Calculated properties

rev-vdW-DF2 gives NH3(ads) on Mo(110) precovered with cyclopentadienyl (Cp) groups at 2.3 per nm² (1.75 nm² cell) (remark: this method missed its lab check on clean surfaces) an adsorption energy (negative if bound) of -0.84 eV.

PBEsol predicts that Na migration by the interstitial mechanism in hexagonal La2O3 [P-3m1] (path: the lowest for long-range travel within one plane, charge +1) (remark: not checked against measurements) has a lowest principal value of the saddle's elastic dipole less the ground state's orientation average (positive if it expands the crystal) of 3.0 eV, a middle principal value of the saddle's elastic dipole less the ground state's orientation average (positive if it expands the crystal) of 5.6 eV and a highest principal value of the saddle's elastic dipole less the ground state's orientation average (positive if it expands the crystal) of 16.9 eV.

rev-vdW-DF2 gives the surface reaction NH2(ads) + O(ads) → NH(ads) + OH(ads) on Si-terminated PtSi(011) (lattice parameters b < a < c) (remark: not checked against measurements; the surface itself rearranges) a reaction energy (each species adsorbed separately) of 0.33 eV.

RPBE predicts that one adsorbed W atom on a (0001)-oriented Ru substrate compressed by 3% along both in-plane directions (remark: the same calculation in r2SCAN+rVV10 missed its lab check on metal adatoms) has an adsorption energy from the free atom (negative if bound) of -6.061 eV.

RPBE-D3//r2SCAN+rVV10 gives acetic acid adsorbed on AlN(0001), with NH2 on three in four of the top Al atoms and NH3 on the rest (coverage 1.00 per nm², reacted: split into C2H3O2 (unbound) and H (on N), 1 O-H bond opened) (remark: not checked against measurements; the slab has an unscreened polarization field; other products may be lower) a reactive adsorption energy from the gas (negative if exothermic) of -0.80 eV.

r2SCAN+rVV10//rev-vdW-DF2 predicts that the reaction CH3CCH2* → CH2CCH2* + H* on Al/Ir-terminated IrAl(110) (remark: not checked against measurements) has a reaction energy (each species adsorbed separately) of -0.04 eV.

RPBE on rescaled rev-vdW-DF2 geometries predicts that a substitutional Co atom in the top layer of Ta(110) (remark: the same calculation in rev-vdW-DF2 missed its lab check on pure metals; a lower magnetic state may have been missed) has a substitution energy (Co taken from ferromagnetic solid Co, Ta returned to solid Ta) of -0.30 eV.

r2SCAN-D4//ωB97X-D3(BJ) gives the gas-phase dissociative electron attachment e⁻ + BH(NEt2) → BH + NEt2⁻ (remark: not checked against measurements) a thermochemical threshold energy at 0 K of 4.28 eV.